According to r2SCAN+U+rVV10 and HSE06, V6O5F19 [Cm] (remark: signs depend on the cell's orientation) has a piezo constant e31 of 1.65 C/m², a piezo constant e32 of 0.03 C/m², a piezo constant e33 of 1.40 C/m² and a piezo constant e35 of 0.61 C/m².